Calculated properties

- Hf3SnO8 in Immm, neutral Hf vacancy (site 2 of 2), 24-atom cell: r2SCAN average outward displacement of the defect's nearest neighbors 0.208 Å, maximum change in position of a host atom 0.585 Å
- rhombohedral PtAu in R-3m, neutral Au antisite on the Pt site (Au_Pt), periodic cell with 32 atoms: r2SCAN average outward displacement of the defect's nearest neighbors 0.019 Å, maximum change in position of a host atom 0.030 Å
- tetragonal HfZrNb2O8 in I-42m, neutral Hf antisite on the Nb site (Hf_Nb), periodic cell with 24 atoms: PBEsol average outward displacement of the defect's nearest neighbors 0.002 Å, maximum change in position of a host atom 0.082 Å
- monoclinic GeSi5N8 in Pm, neutral vacant Si site (Va_Si) (site 4 of 5), periodic cell with 28 atoms: PBE average outward displacement of the defect's nearest neighbors 0.083 Å, maximum change in position of a host atom 0.148 Å
- matlockite-type CaFCl, neutral vacant Ca site (Va_Ca), periodic cell with 48 atoms: PBE average outward displacement of the defect's nearest neighbors 0.207 Å, maximum change in position of a host atom 0.208 Å
- Cu6Hg3As4S12 in R3, neutral As-on-S antisite (site 4 of 4), 25-atom cell: PBE average outward displacement of the defect's nearest neighbors 0.033 Å, maximum change in position of a host atom 0.213 Å
- Mg3Zn2O5 in C2/m, neutral O vacancy (next to 3 Mg and 3 Zn), 30-atom cell: LDA average outward displacement of the defect's nearest neighbors -0.063 Å, maximum change in position of a host atom 0.267 Å
- rocksalt rubidium bromide, neutral vacant Rb site (Va_Rb), periodic cell with 32 atoms: PBEsol average outward displacement of the defect's nearest neighbors 0.113 Å, maximum change in position of a host atom 0.113 Å
- rhombohedral Ge3Si3N8 in R3, neutral vacant Ge site (Va_Ge), periodic cell with 28 atoms: LDA average outward displacement of the defect's nearest neighbors -0.016 Å, maximum change in position of a host atom 0.140 Å
- rhombohedral ScCdInO4 in R3m, neutral vacant Cd site (Va_Cd), periodic cell with 49 atoms: r2SCAN average outward displacement of the defect's nearest neighbors 0.014 Å, maximum change in position of a host atom 0.104 Å
- orthorhombic MgGa2GeN4 in Pmm2, neutral Ga antisite on the Mg site (Ga_Mg), periodic cell with 32 atoms: PBEsol average outward displacement of the defect's nearest neighbors -0.084 Å, maximum change in position of a host atom 0.105 Å
- orthorhombic Hf3Ti3N4O6 in Amm2, neutral Hf antisite on the Ti site (Hf_Ti) (next to 2 N and 4 O), periodic cell with 48 atoms: r2SCAN average outward displacement of the defect's nearest neighbors 0.075 Å, maximum change in position of a host atom 0.123 Å
- Ga4P2AsSb in I-4, neutral Sb vacancy, 32-atom cell: PBEsol average outward displacement of the defect's nearest neighbors -0.250 Å, maximum change in position of a host atom 0.772 Å
- monoclinic MoSeTe in Cm, neutral vacant Te site (Va_Te) (site 1 of 4), periodic cell with 24 atoms: r2SCAN+rVV10 average outward displacement of the defect's nearest neighbors -0.082 Å, maximum change in position of a host atom 0.151 Å
- triclinic WMoS2Se2 in P1, neutral S antisite on the Se site (S_Se) (site 4 of 4), periodic cell with 24 atoms: r2SCAN+D3(BJ) average outward displacement of the defect's nearest neighbors -0.024 Å, maximum change in position of a host atom 0.026 Å
- trigonal Mo4S2Se3Te3 in P3m1, neutral vacant Te site (Va_Te) (site 1 of 3), periodic cell with 36 atoms: r2SCAN+rVV10 average outward displacement of the defect's nearest neighbors -0.066 Å, maximum change in position of a host atom 0.075 Å